{"compound": "Ta2Sn3Te10", "space_group": "P-3m1", "method": "BEEF-vdW", "density of states within about 0.4 eV of the Fermi level [states/eV per atom]": 0.627}